First-principles data

Zr4NbCN4 (R3m)
functional: r²SCAN
density ρ: 7.288 g/cm^3
⟨d$_{NN}$⟩: 2.274 Å
lattice parameter along the a axis: 3.240 Å
lattice constant c: 39.53 Å
average Zr-site bond length (6 nearest neighbors): 2.300 Å

Co5 Ti1 (No. 216), ε$_{biax}$ = +1.5% in the (001) plane
functional: PBEsol
remark: doubtful
density ρ: 8.236 g/cm^3
⟨d$_{NN}$⟩: 2.408 Å
minimum first-shell coordination distance d$_{min}$ of Co: 2.280 Å
d$_{max}$ from Co to its first coordination shell: 2.821 Å
ε$_{⊥}$ (normal to the (001) plane): -1.430 %

Se6 Ti2 W1 (No. 12)
functional: r²SCAN+rVV10
density ρ: 6.338 g/cm^3
⟨d$_{NN}$⟩: 2.538 Å
lattice parameter along the a axis: 16.12 Å
b lattice parameter: 3.458 Å
lattice constant c: 7.520 Å
β (conventional cell): 109.6 degrees

IrAlO4 (Pmmm), Pmmm order with 0% unlike pairs
functional: r²SCAN
density ρ: 7.894 g/cm^3
⟨d$_{NN}$⟩: 1.903 Å

Ba2 Hf13 O22 (No. 64)
functional: r²SCAN
density ρ: 10.07 g/cm^3
⟨d$_{NN}$⟩: 2.141 Å
lattice parameter along the a axis: 12.39 Å
b lattice parameter: 10.73 Å
lattice constant c: 14.61 Å
average Hf-site bond length (6 nearest neighbors): 2.172 Å

B1 In3 N2 P2 (No. 156)
functional: r²SCAN
density ρ: 5.414 g/cm^3
⟨d$_{NN}$⟩: 2.047 Å
lattice parameter along the a axis: 3.592 Å
lattice constant c: 12.22 Å
average distance from the In site to its first coordination shell: 2.193 Å

Re2 S3 Se3 Ta1 (No. 8)
functional: rev-vdW-DF2
density ρ: 8.400 g/cm^3
⟨d$_{NN}$⟩: 2.444 Å
lattice parameter along the a axis: 12.83 Å
b lattice parameter: 3.234 Å
lattice constant c: 9.827 Å
β (conventional cell): 120.8 degrees

Br4 Ca1 Na2 (No. 139)
functional: HSE06
density ρ: 2.747 g/cm^3
⟨d$_{NN}$⟩: 2.778 Å
lattice parameter along the a axis: 5.654 Å
lattice constant c: 15.34 Å
average Na-site bond length (9 nearest neighbors): 3.678 Å

C2 Mg2 Ta1 Ti3 (No. 156)
functional: r²SCAN
density ρ: 5.331 g/cm^3
⟨d$_{NN}$⟩: 2.365 Å
lattice parameter along the a axis: 3.099 Å
lattice constant c: 14.87 Å
average Mg-site bond length (12 nearest neighbors): 3.116 Å

Au1 Mo3 (No. 223)
functional: r²SCAN
density ρ: 12.66 g/cm^3
⟨d$_{NN}$⟩: 2.588 Å
lattice parameter along the a axis: 5.029 Å
average Mo-site bond length (14 nearest neighbors): 2.922 Å

Ge4 Mo1 Ni2 Zr1 (No. 99)
functional: r²SCAN
density ρ: 8.172 g/cm^3
⟨d$_{NN}$⟩: 2.514 Å
lattice parameter along the a axis: 3.682 Å
lattice constant c: 8.920 Å
average Mo-site bond length (12 nearest neighbors): 2.797 Å

MnFe2PdCo2 (P4mm)
functional: r²SCAN
density ρ: 8.621 g/cm^3
⟨d$_{NN}$⟩: 2.492 Å
lattice parameter along the a axis: 2.894 Å
lattice constant c: 8.988 Å
average Co-site bond length (12 nearest neighbors): 2.610 Å

SrRu2GeAs (Cm)
functional: r²SCAN
density ρ: 7.519 g/cm^3
⟨d$_{NN}$⟩: 2.599 Å
lattice parameter along the a axis: 10.67 Å
b lattice parameter: 6.019 Å
lattice constant c: 10.48 Å
β (conventional cell): 120.6 degrees

Ir2 Pb5 (No. 15)
functional: r²SCAN
density ρ: 13.69 g/cm^3
⟨d$_{NN}$⟩: 2.780 Å
lattice parameter along the a axis: 15.13 Å
b lattice parameter: 6.717 Å
lattice constant c: 6.953 Å
β (conventional cell): 102.8 degrees

Cd1 O3 V1 (No. 140)
functional: r²SCAN
density ρ: 6.591 g/cm^3
⟨d$_{NN}$⟩: 2.000 Å
lattice parameter along the a axis: 5.310 Å
lattice constant c: 7.555 Å
average V-site bond length (6 nearest neighbors): 1.921 Å

Cu1 Li7 (No. 65)
functional: PBEsol
density ρ: 1.325 g/cm^3
⟨d$_{NN}$⟩: 2.715 Å
lattice parameter along the a axis: 7.704 Å
b lattice parameter: 12.55 Å
lattice constant c: 2.906 Å
average Li-site bond length (12 nearest neighbors): 2.953 Å

Co1 Ti7 (No. 200)
functional: r²SCAN
density ρ: 5.129 g/cm^3
⟨d$_{NN}$⟩: 2.526 Å
lattice parameter along the a axis: 5.034 Å
average distance from the Ti site to its first coordination shell: 2.914 Å

MnFeCo3Ni3 (Cccm)
functional: PBEsol
density ρ: 9.094 g/cm^3
⟨d$_{NN}$⟩: 2.457 Å
lattice parameter along the a axis: 6.957 Å
b lattice parameter: 7.002 Å
lattice constant c: 6.952 Å

S2 Se4 Sn3 (No. 164), 17% unlike-species pairs, P-3m1 ordering
functional: r²SCAN+D3(BJ)
density ρ: 5.400 g/cm^3
⟨d$_{NN}$⟩: 2.655 Å
lattice parameter along the a axis: 3.771 Å
lattice constant c: 18.38 Å

Pt3Zn4 (R-3m)
functional: r²SCAN
density ρ: 13.10 g/cm^3
⟨d$_{NN}$⟩: 2.536 Å
lattice parameter along the a axis: 4.280 Å
lattice constant c: 20.30 Å
average distance from the Pt site to its first coordination shell: 2.736 Å

VMoAlGe3 (Cm)
functional: r²SCAN
density ρ: 7.348 g/cm^3
⟨d$_{NN}$⟩: 2.641 Å
lattice parameter along the a axis: 8.295 Å
b lattice parameter: 4.619 Å
lattice constant c: 9.244 Å
β (conventional cell): 90.28 degrees

RuPtP (F-43m), -0.5% biaxial strain in the (110) plane
functional: r²SCAN
density ρ: 12.61 g/cm^3
⟨d$_{NN}$⟩: 2.401 Å
minimum first-shell coordination distance d$_{min}$ of Pt: 2.404 Å
d$_{max}$ from Pt to its first coordination shell: 2.415 Å
ε$_{⊥}$ (normal to the (110) plane): 0.527 %

Al4 As4 In1 N1 (No. 160)
functional: r²SCAN
density ρ: 4.197 g/cm^3
⟨d$_{NN}$⟩: 2.311 Å
lattice parameter along the a axis: 3.908 Å
lattice constant c: 48.13 Å
average As-site bond length (4 nearest neighbors): 2.457 Å

Ag2 Cd1 S1 Te1 (No. 156)
functional: PBEsol
density ρ: 6.847 g/cm^3
⟨d$_{NN}$⟩: 2.635 Å
lattice parameter along the a axis: 4.332 Å
lattice constant c: 7.278 Å
average distance from the Ag site to its first coordination shell: 2.864 Å